NaAg3Ti2Se6 in P1 | G0W0 from r2SCAN | hot-electron lifetime 15 eV above the conduction band edge (G0W0) 0.46 fs